Crystal  Space group  Method  Result
lithium tetraiodoindate  #14  r²SCAN+rVV10 shifted to the HSE06 gap  static index of refraction (electronic only) 2.09; electronic contribution to the dielectric constant 4.35; refractive index at a wavelength of 589 nm 2.19; birefringence in the long-wavelength limit 0.084; birefringence (λ = 589 nm) 0.102; Vd 13
Rh₆TiZn₅  #65  r2SCAN meta-GGA  shortest Rh–Zn distance 2.59 Å; shortest Ti–Rh distance 2.59 Å
TaP2NCl12  C2/c  r²SCAN+rVV10 shifted to the HSE06 gap  E_onset (direct absorption, α = 1/μm) 4.33 eV; computed onset–gap separation (E_onset − E_gap) 0.16 eV; E_onset (direct absorption, α = 10/μm) 4.63 eV; direct optical absorption coefficient α at λ = 589 nm 0.00 per μm; theoretical maximum power conversion efficiency of a 0.5 μm thick solar cell from direct absorption 0.0 %
Pd5InSe  P4/mmm  r2SCAN meta-GGA  volume 16.5 Å³ per atom
Ca₂F₈GaIn  #10  r2SCAN meta-GGA  5s orbital population per In atom (occupied states) 1.8; normalized first moment of the occupied In 5s projected density of states about the VBM -1.54 eV; 5p orbital population per In atom (occupied states) 0.4; normalized first moment of the occupied In 5p projected density of states about the VBM -5.12 eV; 4s orbital population per Ga atom (occupied states) 0.4; normalized first moment of the occupied Ga 4s projected density of states about the VBM -8.59 eV
HO₅PV  #2  r²SCAN+U  shortest H–O distance 0.98 Å; shortest P–O distance 1.52 Å; shortest V–O distance 1.87 Å
In₄Ir₄Sr₃  #217  r2SCAN meta-GGA  B0 92 GPa
TaNiSe5  Cmcm  r²SCAN+rVV10  density of states at the Fermi level with spin-orbit coupling 0.22 per eV per atom
BiCa₈In₂  #12  r2SCAN meta-GGA  elastic tensor component C46 0.4 GPa
AlF₆LiNi  #102  r²SCAN+U  magnitude of CQ(Ni) 3.07 MHz; highest Ni NQR frequency 1.59 MHz; Vzz(Al) -0.42 ×10²¹ V/m²; EFG asymmetry parameter η at the Al site 0.57; magnitude of CQ(Al) 1.49 MHz; highest Al NQR frequency 0.423 MHz
Si₃Y₃Zn₂  #63  r2SCAN meta-GGA  plasma energy ħω_p 2.70 eV; Fermi velocity vF (rms) 3.47 ×10⁵ m/s; ρ·λ 25.1 ×10⁻¹⁶ Ω m²; smallest principal plasma frequency 2.42 eV; ωp,max 3.04 eV; ρλ product along the best axis 20.5 ×10⁻¹⁶ Ω m²
Ni₂PdRhSi₂  #99  r2SCAN meta-GGA  CIELAB lightness 77; colour parameter a* 0.00; b* coordinate in CIELAB colour space 2; colour coordinate C* (CIELAB) 2